Simulation summary

Ti2Ag (I4/mmm), +2% [100] uniaxial strain, lateral dimensions fixed / rSCAN / density of states within about 0.2 eV of the Fermi level: 0.595 states/eV per atom / mean Fermi velocity: 3.666 10⁵ m/s / energy relative to the unstrained cell: 4.022 meV/atom / uniaxial stress, positive in tension: 3.936 GPa
BaPt2Li4 (I4/mmm), on the lattice of BaPt2Au4 / mBEEF / density of states within about 0.2 eV of the Fermi level: 0.559 states/eV per atom
Ba3SrO4 (Pm-3m) / DFT (r2SCAN) / lowest optical phonon at the zone centre (negative if imaginary): -78.52 cm⁻¹ / mean electronic relative permittivity: 3.800 / long-wavelength refractive index (mean over directions): 1.949 / birefringence (extraordinary less ordinary index): 0.000
Be2Hg2Se3S (Pm) / DFT (r2SCAN) / hole mass (harmonic mean over directions): 0.341 m_e / highest zone-centre vibration of the computed cell: 546.6 cm⁻¹
Cs2Li4Br5Cl (I-42m) / hybrid DFT (HSE06) (remark: without LO-TO splitting) / highest zone-center phonon: 366 cm-1
K3RbGe2As4 (Cm), +2% [100] uniaxial strain, lateral dimensions fixed / DFT (PBEsol) / lowest optical phonon at the zone centre (negative if imaginary): 56.17 cm⁻¹
HfZr3S2Se4Te2 (Cm) / r2SCAN+D3(BJ) / formation energy: -1.50 eV/atom
SnGe7 (I-42m) / GFN1-xTB (tight binding) / density of states within about 0.2 eV of the Fermi level: 0.023 states/eV per atom
NaCs4NBr2 (R-3m) / MACE-MPA-0 (machine-learned potential) / volume: 41.9 Å³/atom
BaTa2O6 (C2/m) / r2SCAN+D3(BJ)-ATM / electron effective mass: 1.10 m_e
HfTiMoCu (F-43m) / r2SCAN+rVV10 / volume: 16.0 Å³/atom
Cs2SiP2 (Ibam), lattice parameters set to Cs2GeP2 values / DFT (PBEsol) (remark: without LO-TO splitting) / highest zone-center phonon: 448 cm-1